According to PET-OMat-S (machine-learned potential), tetragonal Co4 Hf5 Mn1 (P4/mmm) has a shear modulus (Hill average) of 64.71 GPa, a Young's modulus (Hill average) of 169.3 GPa, an elastic constant C11 of 256.8 GPa, an elastic constant C12 of 101.1 GPa, an elastic constant C13 of 94.70 GPa and an elastic constant C33 of 233.0 GPa.

According to PET-OMAD-S (machine-learned potential), rhombohedral S6 Se2 Sn3 Ti1 (R-3m) has a shear modulus (Hill average) of 24.56 GPa, a Young's modulus (Hill average) of 60.71 GPa, an elastic constant C11 of 69.23 GPa, an elastic constant C12 of 19.82 GPa, an elastic constant C13 of 20.89 GPa and an elastic constant C33 of 85.00 GPa.

At the PET-OMat-S (machine-learned potential) level, orthorhombic Cs1 Li2 Na2 Rb3 Te4 (Fmm2) shows a shear modulus (Hill average) of 8.41 GPa, a Young's modulus (Hill average) of 21.48 GPa, a Poisson's ratio (Hill average) of 0.277, a longitudinal speed of sound in a polycrystal of 2.746 km/s, a transverse speed of sound in a polycrystal of 1.525 km/s and an elastic Debye temperature of 152.2 K.

At the DFT (r2SCAN) level, tetragonal ordered Mg₀.₅Cd₀.₅S (P-4m2) shows a shear modulus (Hill average) of 18.92 GPa, a Young's modulus (Hill average) of 51.36 GPa, an elastic constant C11 of 92.45 GPa, an elastic constant C12 of 35.77 GPa and an elastic constant C13 of 52.97 GPa.

At the MACE-MPA-0 (machine-learned potential) level, orthorhombic Ag1 Au1 Ti2 (Pmm2) shows a shear modulus (Hill average) of 34.36 GPa, a Young's modulus (Hill average) of 94.20 GPa, an energy relative to the Pmma structure of 104.0 meV/atom, a Poisson's ratio (Hill average) of 0.371, a longitudinal speed of sound in a polycrystal of 4.143 km/s and a transverse speed of sound in a polycrystal of 1.878 km/s.

At the SevenNet-0 (machine-learned potential) level, rhombohedral Ni2 Sb2 Sr1 Zr1 (R3m) shows a shear modulus (Hill average) of 25.03 GPa, a Young's modulus (Hill average) of 66.42 GPa, an elastic constant C11 of 111.8 GPa, an elastic constant C12 of 56.05 GPa, an elastic constant C13 of 44.57 GPa and an elastic constant C33 of 76.77 GPa.

At the PET-OMat-S (machine-learned potential) level, tetragonal Au5 P1 Zn1 (P4/mmm) shows a shear modulus (Hill average) of 15.32 GPa, a Young's modulus (Hill average) of 43.92 GPa, an elastic constant C11 of 137.8 GPa, an elastic constant C12 of 90.76 GPa, an elastic constant C13 of 102.7 GPa and an elastic constant C33 of 124.1 GPa.

At the SevenNet-0 (machine-learned potential) level, trigonal Al2 As1 B1 Sb2 (P3m1) shows a shear modulus (Hill average) of 18.39 GPa, a Young's modulus (Hill average) of 50.12 GPa, an elastic constant C11 of 76.11 GPa, an elastic constant C12 of 42.80 GPa, an elastic constant C13 of 49.77 GPa and an elastic constant C33 of 134.3 GPa.

At the PET-OMAD-S (machine-learned potential) level, rhombohedral C3 Ti2 V2 (R3m) shows a shear modulus (Hill average) of 77.31 GPa, a Young's modulus (Hill average) of 205.3 GPa, an elastic constant C11 of 407.9 GPa, an elastic constant C12 of 120.3 GPa, an elastic constant C13 of 88.52 GPa and an elastic constant C33 of 384.2 GPa.

At the DFT (PBEsol) level, Cd3Zn2Se5 (Imm2) shows a shear modulus (Hill average) of 19.49 GPa, a Young's modulus (Hill average) of 52.41 GPa, a Poisson's ratio (Hill average) of 0.345, a longitudinal speed of sound in a polycrystal of 3.844 km/s and a transverse speed of sound in a polycrystal of 1.871 km/s.

At the PET-MAD-S 1.6 (machine-learned potential) level, rhombohedral As2 Na4 Sr1 (R-3m) shows a shear modulus (Hill average) of 18.27 GPa, a Young's modulus (Hill average) of 45.16 GPa, an elastic constant C11 of 59.86 GPa, an elastic constant C12 of 22.11 GPa, an elastic constant C13 of 12.48 GPa and an elastic constant C33 of 46.80 GPa.

According to PET-OMAD-S (machine-learned potential), tetragonal Au1 Ru1 Sc2 (P4₂/mmc) has a shear modulus (Hill average) of 51.71 GPa, a Young's modulus (Hill average) of 136.7 GPa, a highest zone-centre vibration of the computed cell of 307.2 cm⁻¹, an energy relative to the Fm-3m order of -39.13 meV/atom, a Poisson's ratio (Hill average) of 0.322 and a longitudinal speed of sound in a polycrystal of 4.593 km/s.